DFT-r2SCAN gives K2NaI2Br (Immm, orthorhombic) (remark: doubtful) a directional harmonic mean hole mass ⟨1/m_h*⟩⁻¹ of 1.931 m_e.
DFT-r2SCAN predicts that Cs4BeSb2 (R-3m) has a directional harmonic mean hole mass ⟨1/m_h*⟩⁻¹ of 1.418 m_e.